First-principles data

At the r2SCAN meta-GGA level, rhombohedral La2Ni6Zn11 (space group R-3m) shows an energy of formation of -0.23 eV/atom.